Calculated properties

a-InGaZnO4 functionalized with OH at 6.9 groups/nm², C atom (bonded to 3 H and Al; C-Al 2.00 Å; one of 2 alike) of intact adsorbed AlMe3, adsorbed at an areal density of 0.86/nm² by r2SCAN+rVV10 (remark: one small patch, and a learned potential made the glass; the surface is metastable, as it has a lower form; at best metastable, as a reacted form is lower) → interatomic distance between bonded C and H atoms 1.10 Å, z coordinate relative to the highest non-hydrogen atom of the slab without adsorbate 1.4 Å
NH2- and NH-covered beta-phase Si3N4(0001) (6.0 and 6.0 per nm², respectively), C atom (in C9H21O3Ti; bonded to H, O and 2 C; one of 3 alike) of the adsorbed product of the step N-H* + Ti(OiPr)4 → N-Ti(OiPr)3* + iPrOH, adsorbed at an areal density of 0.67/nm² by r2SCAN+rVV10 (remark: the product may have lower forms) → interatomic distance between bonded C and H atoms 1.10 Å, interatomic distance between bonded C and O atoms 1.41 Å, internuclear distance of the carbon-carbon bond 1.52 Å, z coordinate relative to the highest non-hydrogen atom of the slab without adsorbate 2.9 Å
(2×2)-O_hcp/Ru(0001) at θ_O = 0.25, C atom (bonded to 3 H and Pt; one of 2 alike) of intact adsorbed Pt(MeCp)Me3, adsorbed at an areal density of 0.99/nm² by r2SCAN+rVV10 (remark: partly dissociated, with a bond stretched by over 18%) → interatomic distance between bonded C and H atoms 1.09 Å, interatomic distance between bonded C and Pt atoms 2.04 Å, z coordinate relative to the highest non-hydrogen atom of the slab without adsorbate 2.9 Å
amorphous SiO2 with 4.1 OH per nm², C atom (in C4H11OSi; bonded to 3 H and C) of the adsorbed product of the step O-H* + SiMe3(OEt) → O-SiMe2(OEt)* + CH4, coverage 0.69 per nm² by r2SCAN+rVV10 (remark: one small patch, and a learned potential made the glass; the surface is metastable, as it has a lower form; the product may have lower forms) → interatomic distance between bonded C and H atoms 1.09 Å, internuclear distance of the carbon-carbon bond 1.51 Å, z coordinate relative to the highest non-hydrogen atom of the slab without adsorbate -0.3 Å
W(110) (clean surface), C atom (in C5H5; bonded to H and 2 C, and to 2 W of the surface) of the adsorbed product of the step RuCp2 → Ru(C5H5)* + C5H5*, adsorbed at an areal density of 0.88/nm² by r2SCAN+rVV10 (remark: the product may have lower forms) → interatomic distance between bonded C and H atoms 1.08 Å, length of the shortest carbon–carbon bond 1.47 Å, largest bond length d(C–C) 1.48 Å, closest C–W contact distance to the surface 2.44 Å, distance from C to the farthest surface W atom bonded to it 2.51 Å, z coordinate relative to the highest non-hydrogen atom of the slab without adsorbate 2.1 Å
pristine GaN (10-10) facet, C atom (in C2H5S; bonded to 2 H, C and S) of reacted EtSH (split into C2H5S (on Ga) and H (on N)), adsorbed at an areal density of 1.01/nm² by r2SCAN+rVV10 (remark: other products may be lower) → interatomic distance between bonded C and H atoms 1.09 Å, internuclear distance of the carbon-carbon bond 1.52 Å, interatomic distance between bonded C and S atoms 1.83 Å, z coordinate relative to the highest non-hydrogen atom of the slab without adsorbate 2.8 Å
Si(111), with one H on each top Si atom, C atom (in C9H24HfN3; bonded to 3 H and C; one of 3 alike) of the adsorbed product of the step Si-H* + Hf(NEtMe)4 → Si-Hf(NEtMe)3* + HNEtMe, coverage 0.87 per nm² by r2SCAN+rVV10 (remark: the product may have lower forms) → interatomic distance between bonded C and H atoms 1.09 Å, internuclear distance of the carbon-carbon bond 1.53 Å, z coordinate relative to the highest non-hydrogen atom of the slab without adsorbate 3.9 Å
surface-hydroxylated m-HfO2(-111) (2.3 OH_t and 2.3 OH_br per nm²), C atom (bonded to H and 2 C; one of 2 alike) of intact adsorbed pyrrole, adsorbed at an areal density of 0.76/nm² by r2SCAN+rVV10 → interatomic distance between bonded C and H atoms 1.08 Å, length of the shortest carbon–carbon bond 1.39 Å, largest bond length d(C–C) 1.40 Å, z coordinate relative to the highest non-hydrogen atom of the slab without adsorbate 1.7 Å
clean Si-Co-Si trilayer-terminated CoSi2(111), C atom (bonded to 3 H and S) of intact adsorbed MeSH, adsorbed at an areal density of 0.91/nm² by r2SCAN+rVV10 → interatomic distance between bonded C and H atoms 1.09 Å, interatomic distance between bonded C and S atoms 1.82 Å, z coordinate relative to the highest non-hydrogen atom of the slab without adsorbate 2.8 Å
gaseous triethylgallium (GaEt3), C atom (bonded to 2 H, C and Ga; one of 3 alike), isolated gas-phase molecule by r2SCAN+rVV10 → interatomic distance between bonded C and H atoms 1.10 Å, internuclear distance of the carbon-carbon bond 1.53 Å, interatomic distance between bonded C and Ga atoms 1.97 Å
Mo(110), with half a layer of O in threefold hollows (2×1), C atom (bonded to 3 H and Ga; one of 2 alike) of intact adsorbed GaMe3, coverage 0.89 per nm² by r2SCAN+rVV10 (remark: at best metastable, as a reacted form is lower) → interatomic distance between bonded C and H atoms 1.09 Å, interatomic distance between bonded C and Ga atoms 1.95 Å, z coordinate relative to the highest non-hydrogen atom of the slab without adsorbate 2.8 Å
gaseous isobutene, C atom (bonded to 2 H and C), isolated gas-phase molecule by r2SCAN+rVV10 → interatomic distance between bonded C and H atoms 1.08 Å, internuclear distance of the carbon-carbon bond 1.33 Å
clean (0001) face of Al2O3 in the alpha phase, C atom (bonded to H and 2 C; one of 5 alike) of intact adsorbed aniline, adsorbed at an areal density of 0.73/nm² by r2SCAN+rVV10 → interatomic distance between bonded C and H atoms 1.09 Å, internuclear distance of the carbon-carbon bond 1.40 Å, z coordinate relative to the highest non-hydrogen atom of the slab without adsorbate 2.6 Å
hydroxylated β-Ga2O3(010), with 5.8 terminal OH and 5.8 bridging OH per nm², C atom (in C6H6N; bonded to H and 2 C; one of 5 alike) of the adsorbed product of the step OH* + aniline → NHPh* + H2O, coverage 0.73 per nm² by r2SCAN+rVV10 (remark: the product may have lower forms) → interatomic distance between bonded C and H atoms 1.09 Å, length of the shortest carbon–carbon bond 1.39 Å, largest bond length d(C–C) 1.41 Å, z coordinate relative to the highest non-hydrogen atom of the slab without adsorbate 1.4 Å
bare Co(0001), C atom (bonded to H, O and 2 C) of intact adsorbed iPrOH, coverage 1.19 per nm² by r2SCAN+rVV10 → interatomic distance between bonded C and H atoms 1.10 Å, interatomic distance between bonded C and O atoms 1.46 Å, internuclear distance of the carbon-carbon bond 1.51 Å, z coordinate relative to the highest non-hydrogen atom of the slab without adsorbate 3.1 Å
Rh(111) (clean surface), C atom (bonded to 3 H and Al) of intact adsorbed AlMe2Cl, adsorbed at an areal density of 1.01/nm² by r2SCAN+rVV10 (remark: partly dissociated, with a bond stretched by over 18%; at best metastable, as a reacted form is lower) → interatomic distance between bonded C and H atoms 1.09 Å, interatomic distance between bonded C and Al atoms 1.95 Å, z coordinate relative to the highest non-hydrogen atom of the slab without adsorbate 3.7 Å